compound, symmetry, case, functional, HSE06 band gap including spin–orbit coupling [eV], "signed inversion gap at the HSE06 level (positive if normal, negative if inverted) [eV]"
mercuric selenide, Pa3̄, -, HSE06 with spin-orbit coupling, 0.00, -0.78
SnGe₂Si₂, C2/m, -, HSE06 with spin-orbit coupling, 0.25, 0.41
GaIn₄As₅, I4̄, -, HSE06 with spin-orbit coupling, 0.46, 0.46
W₄VMnSe₁₂, P6̄, spins: c, "HSE06 with spin-orbit coupling, spins along c", 0.46, 0.47
Hg2Ir2O7, Fd-3m, spins: c, "HSE06 with spin-orbit coupling, spins along c", 0.45, 0.74